HSE06 predicts that C on O's site next to Nb on Hf's site in monoclinic HfO2 (P21/c) (charge +2, spin 1/2, on the O site with 3 Hf at a mean 2.08 Å, about C1 symmetry, nucleus: O with 1 Nb at 2.13 Å and 3 Hf at 2.13 to 2.33 Å, 2.76 Å from the atom with the most spin) has a principal ¹⁷O hyperfine value (smallest in size) of -3.09 MHz, a principal ¹⁷O hyperfine value (middle in size) of -3.31 MHz, a principal ¹⁷O hyperfine value (largest in size) of -11.6 MHz and a core-polarization part of the isotropic ¹⁷O hyperfine coupling of 1.89 MHz.